DFT results

Crystal, Space group, Case, Method, Remark, Result
InP, F-43m, "Ti on In's site at the antiphase boundary on (110), after sliding sideways from the ideal structure, charge +1", HSE06 on r2SCAN geometries, not checked against measurements; the reference site may not be converged, "E_seg at the site nearest the fault plane, negative for binding 0.587 eV; segregation energy at the lowest-energy site near the fault (negative = bound) 0.017 eV"
gas-phase dissociation SnF4(NCMe)⁺ (rearranged) → SnF4 + MeCN⁺, -, NCMe: acetonitrile, ωB97M-V//ωB97X-D3(BJ), not checked against measurements, energy change on dissociation at 0 K 1.69 eV
sapphire (Al2O3), -, "C_Al–N_O center, charge -1, spin 1/2, about C1 symmetry, nucleus: Al with 5 O at 1.87 to 1.99 Å and 1 N at 2.01 Å, 2.87 Å from the atom with the most spin", DD-PBE0 on HSE06 geometries, this charge is never the stable one, integrated spin magnetization in the atom's Voronoi volume 0.013 electrons
(01-12) facet of InF3, -, "ligand transfer F* + AlCl(CH3)2 → Cl* + AlF(CH3)2, which hands Cl to a top In atom (originally bonded to 6 F), lateral cell area of 1.17 nm²", ωB97M-V//r2SCAN+rVV10, r2SCAN+rVV10 missed its lab check on barriers; a higher saddle may lie on the way; a lower path may exist; the barrier may be largely the molecule's release from another site; the saddle may be that of another motion, activation energy from the adsorbed state 0.85 eV; E_TS relative to the separated reactants -1.25 eV